Calculated properties

- aqueous cleavage of the Si-H bond in Si(SiH₃)₂(OH)-H (Si cluster model) by HF with H₃O⁺, associative reaction path, 1 M etchant as a preformed complex, 3 added explicit waters: LC-ωPBE-D3(BJ)/SMD//B3LYP-D4 (remark: this method missed its lab check; the change with temperature is unreliable) log10 of the Eyring rate constant per bond (s⁻¹) at 80 °C and 1 M preassociated etchant 1.0